Calculated properties

Formula & Theory & Remark & Thermodynamic threshold energy at 0 K [eV] \\
\hline
gas-phase dissociative electron attachment e⁻ + TaCl5(NMe3) → TaCl4(NMe3)⁻ + Cl & PBE0-D3(BJ)//ωB97X-D3(BJ) & not checked against measurements & 2.02 \\
electron-impact fragmentation of SiBr$_{3}$I gas into the cation SiBr$_{3}$⁺ and the atomic anion I⁻ & PBE0-D3(BJ)//ωB97X-D3(BJ) & not checked against measurements & 7.63 \\
the gas-phase dissociative ionization e⁻ + GeMe3(NHMe) → GeMe3 + NHMe⁺ (rearranged) + 2 e⁻ & B2GP-PLYP-D3(BJ)//ωB97X-D3(BJ) & not checked against measurements & 9.46 \\
the gas-phase ion-pair formation e⁻ + SbH2(SiMe3) → SbH2⁻ + SiMe3⁺ + e⁻ & B2GP-PLYP-D3(BJ)//ωB97X-D3(BJ) & not checked against measurements & 7.53 \\